compound & symmetry & theory & remark & heat of formation [eV per atom] \\
\hline
orthorhombic Ag2HgGeO4 & Ama2, orthorhombic & LDA & doubtful: it includes the strain energy of another functional's geometry & -0.83 \\
hexagonal YPt2Pb & P63/mmc, hexagonal & r²SCAN & - & -0.88 \\